First-principles data

one-shot HSE06 on r2SCAN+rVV10 orbitals and geometries predicts that a free-standing θ-Al$_2$O$_3$(001) slab (C2/m) with 3 cation layers (indexed on a 11.8 × 2.9 × 5.6 Å cell, bare) (remark: not checked against measurements; it may have no barrier to the lower form; only metastable) has a surface formation energy (mean of both faces) of 1.92 J/m² and a relative energy referenced to the α (corundum, R-3c) bulk phase of 726.8 meV per cation.
DFT (r2SCAN) predicts that an O atom (bonded to 4 In and 1 Zn; 3.00 Å from the defect) at an O vacancy with one H 2.2 Å away (charge -1; as H on metal; the missing O was bonded to 1 Ga and 2 Zn; the metals nearest to the vacant site are In at 1.6 Å, In at 1.8 Å, Ga at 2.5 Å, Zn at 2.6 Å and Zn at 3.2 Å) in amorphous oxide with a metal composition of In:Ga:Zn = 2:1:3 (remark: not checked against measurements; a learned potential made the glass; the structure isn't a minimum in HSE06; metals trap two of the electrons, and in HSE06 such forms are almost never as stable as charge +1; includes a lasting rearrangement of the glass; without the cell's charged background, about 0.2 eV higher per unit of positive charge; with the core hole its sign may differ) has an initial-state O 1s binding energy relative to the average for oxygen in the defect-free film of 0.25 eV and a defect-induced initial-state shift in the O 1s binding energy of the same atom of 0.05 eV.
optB88-vdW//rev-vdW-DF2 predicts that the elementary step H$_2$(ads) + F(ads) → HF(ads) + H(ads) on Al/Rh-terminated RhAl(110) at a precoverage of 9.9 F nm⁻² (1.01 nm² cell) (remark: the same calculation in rev-vdW-DF2 missed its lab check on clean surfaces' barriers; the surface itself rearranges; the layer rearranges into a lower form than its reference; the layer has a lower arrangement that the search missed; the barrier may be too high, as the path starts above the reactants' lowest state; the search may have missed a lower arrangement of the layer; may include a further rebuilding of the surface; only an estimate, as no saddle converged) has a reverse activation barrier from the separately adsorbed products of 0.74 eV.
optB88-vdW//rev-vdW-DF2 gives the reaction Rh(EtCp)(cod)* → Rh(EtCp)* + cod* on Rh(111) precovered with 5.7 NH per nm² (1.57 nm² cell, cod: 1,5-cyclooctadiene) (remark: the same calculation in rev-vdW-DF2 missed its lab check on clean surfaces' barriers; the barrier may be too high, as the path starts above the reactants' lowest state; DFT didn't follow the whole path) an activation energy from the adsorbed reactant of 2.53 eV and a transition-state energy relative to the gas-phase reactant of 1.28 eV.